Calculated properties

According to B3LYP-D4/C-PCM with no outer waters, the [Cu(C3H4N2)(H2O)3]⁺ cation in water (roughly seesaw, singlet, ligand bound by 1 ring N, protonated at ring N; ligand, in any protonation state: pyrazole) has a bond length from Cu to the ligand's ring N of 1.929 Å, a shortest bond length from Cu to water of 2.018 Å and a longest bond length from Cu to water of 2.532 Å.